First-principles data

DFT (PBEsol) run on Ag3O2 (R-3m) finished: lowest Γ-point phonon frequency excluding acoustic modes (imaginary reported as negative) = 98.05 cm⁻¹
DFT (LDA) run on ZnSnSSe (R3m) finished: lowest Γ-point phonon frequency excluding acoustic modes (imaginary reported as negative) = 27.44 cm⁻¹
rev-vdW-DF2 run on HgCdSTe (R3m) finished: lowest Γ-point phonon frequency excluding acoustic modes (imaginary reported as negative) = 15.28 cm⁻¹
DFT (LDA) run on NpN (P63mc) finished: lowest Γ-point phonon frequency excluding acoustic modes (imaginary reported as negative) = 42.98 cm⁻¹
SevenNet-0 (machine-learned potential) run on Cu3TaTi3 (R3m) finished: lowest Γ-point phonon frequency excluding acoustic modes (imaginary reported as negative) = 31.73 cm⁻¹
MEAM (force field) run on Pd2Co (Immm) finished: lowest Γ-point phonon frequency excluding acoustic modes (imaginary reported as negative) = 153.7 cm⁻¹
hybrid DFT (HSE06) run on CoPt4Mo3 (Cmm2) finished: lowest Γ-point phonon frequency excluding acoustic modes (imaginary reported as negative) = 82.16 cm⁻¹
SevenNet-l3i5 (machine-learned potential) run on Cd3BN3 (P4/mmm) finished: lowest Γ-point phonon frequency excluding acoustic modes (imaginary reported as negative) = 48.40 cm⁻¹